In-Ga-Zn oxide (amorphous, 2:3:1 metal atomic ratio), O atom (neighbours Zn at 2.03 Å (which has 5 O), In at 2.11 Å (6 O), In at 2.12 Å (5 O), In at 2.34 Å (6 O)), defect-free quenched configuration #7, spectral broadening 1 eV, measured ZnO peak used as the energy calibration standard / LAK with a full core hole on r2SCAN geometries (remark: such values missed their lab check; a learned potential made the glass) / onset of the O K-edge absorption (where the cross-section reaches 0.25 Mb): 531.57 eV / centroid of the O K-edge absorption (over 528 to 548 eV): 538.22 eV / peak energy of the O K-edge absorption (1st of 3 peaks): 533.1 eV / peak energy of the O K-edge absorption (2nd of 3 peaks): 538.3 eV / peak energy of the O K-edge absorption (3rd of 3 peaks): 545.1 eV
amorphous InGaZnO4 of low density (5.24 g/cm³), O atom (neighbours Ga at 1.88 Å (which has 4 O), In at 2.10 Å (6 O), Zn at 2.22 Å (5 O), In at 2.36 Å (5 O); 2.82 Å from the defect) at an O vacancy (charge +2; the missing O was bonded to 1 In, 1 Ga and 2 Zn; nearest metals In at 2.3 Å, Zn at 2.4 Å, Zn at 2.5 Å, Ga at 2.8 Å and Zn at 3.4 Å), 1 eV broadening, energy scale calibrated to ZnO's measured peak / r2SCAN with a full core hole (remark: such values missed their lab check; a learned potential made the glass) / onset of the O K-edge absorption (where the cross-section reaches 0.25 Mb): 531.36 eV / centroid of the O K-edge absorption (over 528 to 548 eV): 538.63 eV / peak energy of the O K-edge absorption (1st of 3 peaks): 533.4 eV / peak energy of the O K-edge absorption (2nd of 3 peaks): 540.2 eV / peak energy of the O K-edge absorption (3rd of 3 peaks): 545.6 eV
amorphous Ga-Zn oxide (Ga:Zn = 2:1), O atom (of those within 4 Å) whose 1s level changes most at an O vacancy (charge +2) / r2SCAN with a full core hole (remark: such values missed their lab check; a learned potential made the glass; some sites include a lasting rearrangement of the glass) / onset of the O K-edge absorption (where the cross-section reaches 0.25 Mb, with 1 eV broadening, calibrated to ZnO's measured peak, mean over 34 sites): 532.58 eV / onset of the O K-edge absorption (where the cross-section reaches 0.25 Mb, with 1 eV broadening, calibrated to ZnO's measured peak, lowest of 34 sites): 531.51 eV / onset of the O K-edge absorption (where the cross-section reaches 0.25 Mb, with 1 eV broadening, calibrated to ZnO's measured peak, highest of 34 sites): 533.19 eV / scatter (1σ) of the onset of the O K-edge absorption (over 34 sites): 0.37 eV / onset of the O K-edge absorption (where the cross-section reaches 0.25 Mb, with 1 eV broadening, calibrated to ZnO's measured peak, mean over the 14 sites where it's bonded to 2 Ga and 1 Zn): 532.56 eV / onset of the O K-edge absorption (where the cross-section reaches 0.25 Mb, with 1 eV broadening, calibrated to ZnO's measured peak, mean over the 3 sites where it's bonded to 2 Ga and 2 Zn): 532.93 eV
amorphous Ga-Zn mixed oxide with a molar Ga-to-Zn ratio of 5:1, O atom (neighbours Ga at 1.84 Å (which has 4 O), Ga at 1.93 Å (5 O), Zn at 1.97 Å (4 O)), defect-free quenched configuration #4, spectral broadening 1 eV, measured ZnO peak used as the energy calibration standard / r2SCAN with a full core hole (remark: such values missed their lab check; a learned potential made the glass) / onset of the O K-edge absorption (where the cross-section reaches 0.25 Mb): 532.56 eV / centroid of the O K-edge absorption (over 528 to 548 eV): 538.67 eV / peak energy of the O K-edge absorption (1st of 5 peaks): 534.1 eV / peak energy of the O K-edge absorption (2nd of 5 peaks): 535.8 eV / peak energy of the O K-edge absorption (3rd of 5 peaks): 538.4 eV / peak energy of the O K-edge absorption (4th of 5 peaks): 541.4 eV
amorphous Ga-Zn mixed oxide with a molar Ga-to-Zn ratio of 1:5, O atom (neighbours Zn at 1.92 Å (which has 4 O), Zn at 1.96 Å (4 O), Zn at 2.04 Å (5 O), Zn at 2.07 Å (4 O)), defect-free quenched configuration #3, spectral broadening 1 eV, measured ZnO peak used as the energy calibration standard / r2SCAN with half a core hole (remark: such values missed their lab check; a learned potential made the glass) / onset of the O K-edge absorption (where the cross-section reaches 0.25 Mb): 531.96 eV / centroid of the O K-edge absorption (over 528 to 548 eV): 538.77 eV / peak energy of the O K-edge absorption (1st of 2 peaks): 535.3 eV / peak energy of the O K-edge absorption (2nd of 2 peaks): 538.8 eV